Simulation summary

[transition-state theory on rev-vdW-DF2 on r2SCAN+rVV10 geometries] SiO₂ (amorphous), one HCl molecule (remark: not checked against measurements; a learned potential made the glass; may hold only below about 10^5 Pa; uncertain by an order of magnitude or more; a real film may be far more permeable): log10 of the permeability in mol/(m s Pa) (dilute gas, 25 °C, median over 5 cells) = -38.5